First-principles data

Crystal & Symmetry & Functional & Result \\
\hline
WRe$_{3}$Ru$_{2}$B$_{9}$ & P6$_{3}$mc, No. 186 & r2SCAN meta-GGA & modulus of rigidity (G) 238 GPa; E-modulus 578 GPa \\
Be2AlCN & R3m & r2SCAN meta-GGA & incompressibility 201 GPa \\
CaSnSCl$_{2}$ & Imm2, No. 44 & the Bethe-Salpeter equation (on r2SCAN's bands) & E$_{b}$^BSE (lowest singlet exciton) 0.633 eV; energy of the first bright exciton relative to the lowest singlet exciton 0.000 meV; E(first non-dark singlet) − E(S$_{1}$) 0.000 meV; total oscillator strength of the lowest bright exciton 1.81 per nm³; f$_{osc}$ (first bright exciton, optimal polarization) 5.4 per nm³; singlet–triplet energy gap ΔE$_{ST}$ 442.1 meV \\
Sr$_{2}$OI$_{2}$ & Ibam, No. 72 & HSE06 hybrid DFT & calculated band gap 4.42 eV \\